rock-salt YbTe was studied in RPBE (remark: the same as its TO mode, since it is a metal in this method), where its Γ-point LO phonon wavenumber equals 99.8 1/cm. In experiments on YbTe (Fm-3m), the zone-centre LO phonon is 145 cm⁻¹ (IR).

Within r2SCANh, delafossite LaCuO₂ (space group R3̄m) (remark: the highest of several in any direction) is found to have a Γ-point LO phonon wavenumber of 709 1/cm.

Within DFT-LDA, rhombohedral CdCl₂ (space group R3̄m) (remark: the highest of several in any direction) is found to have a Γ-point LO phonon wavenumber of 237 1/cm.

Within r2SCAN+rVV10, cubic Cs₂AgBiBr₆ (space group Fm3̄m) (remark: the highest of several) is found to have a Γ-point LO phonon wavenumber of 183 1/cm.

zircon-type ScPO₄ (space group I4₁/amd) was studied in HSEsol (remark: the highest of several in any direction), where its Γ-point LO phonon wavenumber equals 1240 1/cm.

Within r2SCAN+U, rhombohedral CuCrO₂ (space group R3̄m) (remark: the highest of several in any direction; with HSE06's ε∞) is found to have a Γ-point LO phonon wavenumber of 771 1/cm.

Within r2SCAN+D4, ferroelectric SrBi₂Nb₂O₉ (remark: the highest of several in any direction) is found to have a Γ-point LO phonon wavenumber of 892 1/cm.

Within r2SCAN+U, cubic ZnCr₂O₄ (space group Fd3̄m) (remark: the highest of several; with HSE06's ε∞) is found to have a Γ-point LO phonon wavenumber of 716 1/cm.

Within BLYP, trigonal Rb₂ZrF₆ (space group P3̄m1) (remark: the highest of several in any direction) is found to have a Γ-point LO phonon wavenumber of 546 1/cm.

Within HSEsol, anatase TiO₂ (remark: the highest of several in any direction) is found to have a Γ-point LO phonon wavenumber of 901 1/cm.

Within revPBE, Bi2Mo2O9 (space group P21/c) (remark: the highest of several in any direction) is found to have a Γ-point LO phonon wavenumber of 916 1/cm.

cubic perovskite KCoF₃ was studied in r2SCAN meta-GGA (remark: the highest of several; with PBEsol+U's ε∞), where its Γ-point LO phonon wavenumber equals 518 1/cm.